Computed values

PBEsol run on β-Si3N4(0001) (NH2: 6.0 nm⁻², NH: 6.0 nm⁻²), band of the symmetric N-H stretch of weakly hydrogen-bonded NH2 bonded to Si (one mode per cell) at the reacting site after the step N-H* + SiMe3Cl → N-SiMe2Cl* + CH4, computational cell 1.5 nm² in area (remark: not checked against measurements; the product may have lower forms) finished: integrated IR absorption intensity per cell, polarised along the surface normal = 1.4 km/mol
rev-vdW-DF2 run on α-cristobalite SiO2(101) slab bearing 4.9 single silanols (≡Si-OH) per square nanometer of surface, band of the bend of OH bonded to Si (the highest in wavenumber of 3 such; one mode per cell) at the reacting site before the step Hf-O-H* + HfCl4 → Hf-O-HfCl3* + HCl (earlier: HfCl4 binds at O-H and loses Cl as HCl, then H2O replaces the grafted group's Cl with OH, releasing HCl (three times)), computational cell 1.6 nm² in area (remark: not checked against measurements) finished: integrated IR absorption intensity per cell, polarised along the surface normal = 32 km/mol